Calculated properties

the MoRu(11-20) surface [No. 187] (6.9 Å film) was studied in GGA-PBE, where its γ_surf equals 2.7 J/m^2.

Y2ScGaN4 [R3m] was studied in PET-OMAD-S (machine-learned potential), where its bulk modulus K equals 179 GPa.

A N-for-P substitution in Al3PAs2 [No. 119] (1 in 5) was studied in r²SCAN, where its lattice parameter a equals 3.907 angstrom, its cell parameter along the c axis equals 16.57 angstrom, its mean dopant–neighbour distance over the 4 closest atoms equals 2.000 angstrom and its relative change in volume per atom equals -4.329 %.

In substituting for Cd in LiCd [R-3m] (12.5% In) was studied in GGA-PBEsol, where its lattice parameter a equals 3.028 angstrom, its cell parameter along the c axis equals 14.36 angstrom, its mean dopant–neighbour distance over the 12 closest atoms equals 3.000 angstrom and its relative change in volume per atom equals 1.788 %.

Within GGA-PBE, the neutral Mo vacancy (site 1 of 2) in Nb2Mo2Se5Te3 [No. 6] (24-atom cell) (remark: doubtful: the average over energy may be far from the value at the Fermi level itself, and can even change the other way) is found to have a density of states within about 0.4 eV of the Fermi energy of 0.659 states/eV per atom.

the Hf2CuAl3(0 1 0) surface [No. 8] (8.6 Å film) was studied in MACE-MPA-0 (machine-learned potential), where its γ_surf equals 1.6 J/m^2.

Within GGA-PBE, Si4C3Sn [No. 8] is found to have an atomic volume of 14 Å3/atom.

Measurements on CaTiO3 (orthorhombic, Pnma) find a longitudinal speed of sound of 8.84 km/s (polycrystal) and a transverse speed of sound of 5.07 km/s (polycrystal). Measurements on CaTiO3 (perovskite, Pnma) find a Debye temperature of 750 K (from elastic constants, from room-temperature mean sound velocity). Within rigid-ion Morse (force field), cubic CaTiO3 [Pm-3m] is found to have a vL (polycrystal) of 8.959 km s⁻¹, a speed of sound (shear waves, polycrystal) of 5.149 km s⁻¹ and an elastic Debye temperature θD of 756.7 K.

Within PBE+D3(BJ), substitutional I in gray selenium (Se) (1 in 27) is found to have a lattice parameter a of 4.065 angstrom, a cell parameter along the c axis of 5.228 angstrom, a mean dopant–neighbour distance over the 2 closest atoms of 2.960 angstrom and a relative change in volume per atom of 2.273 %.

The neutral S vacancy (site 1 of 2) in AlIn3S6 [No. 146] (30-atom cell, from the pure elements) was studied in PET-OMat-S+D3(BJ) (machine-learned potential), where its defect formation enthalpy ΔHf equals 2.3 eV.

Within GGA-PBEsol, Nb3BC [Pmc21] is found to have a density of states within about 0.4 eV of the Fermi energy of 0.349 states/eV per atom and an enthalpy of mixing ΔH_mix from the P4/mbm end members Nb3B2 and Nb3C2 of -9.884 meV per atom.

Mn substituting for Al in hcp Al [P63/mmc] (1 in 48) was studied in GGA-PBEsol, where its lattice parameter a equals 2.825 angstrom, its cell parameter along the c axis equals 4.671 angstrom, its mean dopant–neighbour distance over the 12 closest atoms equals 2.775 angstrom and its relative change in volume per atom equals -1.115 %.

When the (110) surface of InSb (F-43m) is measured, the ionisation energy is 4.84 eV (single crystal, (110) face, 1x1 surface). The (110) surface of zinc-blende InSb [F-43m] (14.1 Å film) was studied in HSEsol, where its E_vac − E_VBM equals 5.0 eV.

Within rev-vdW-DF2, Ge2SeTe [No. 11] is found to have a lattice parameter a of 4.278 angstrom, a lattice constant b of 4.089 angstrom, a cell parameter along the c axis of 11.80 angstrom, a mass per unit volume of 5.703 g/cm^3, a nearest-neighbor distance averaged over all atoms of 2.686 angstrom and a β (conventional cell) of 97.11 deg.

In4Ga4Sb3AsBi4 [No. 160] was studied in HSE06+D3(BJ)-ATM, where its theoretical band gap equals 0.0 eV.

Within GGA-PBE, the Si2CGe(1 0 0) surface [No. 31] (12.4 Å film) is found to have a nearest-neighbor distance averaged over all atoms of 2.015 angstrom, a z_max − z_min of the slab's atomic positions of 11.59 angstrom and a shortest interatomic distance of 1.794 angstrom.